Calculated properties

formula & symmetry & theory & formation energy referenced to the Cm phases of InAl₄As₂Sb₃ and InAl₄P₂Sb₃ [meV per atom] \\
\hline
InAl4AsPSb3 & Cm & GGA-PBEsol & 0.413 \\